Computed values

Task: estimate the r2SCAN+rVV10 result for a bilayer of α-In2Se3-type In2S3 (fourfold side down) on α-In2Se3-type In2S3 (fourfold side up) midway between AcBbA BcCaB and AcBbA CaAbC stacking (out-of-plane pressure of 1 GPa, stacking labeled bottom to top, anions in uppercase) (remark: not checked against measurements; a layer's own planes slip at some shifts, so it may keep its form only by symmetry).
Answer: energy (enthalpy) relative to AcBbA BcCaB stacking 31.06 meV per unit cell and vertical separation between the closest atomic planes of neighboring layers 2.994 Å